{"formula": "molybdenum disilicide (MoSi₂)", "sg": "I4/mmm", "case": "antisite mixing between the sublattices, long-range order parameter 0.76, where 1 is ordered and 0 random", "xc": "DFT-PBEsol", "shortest distance from Mo to the nearest Mo [Å]": 2.47, "shortest distance from Mo to the nearest Si [Å]": 2.32, "shortest distance from Si to the nearest Si [Å]": 2.30}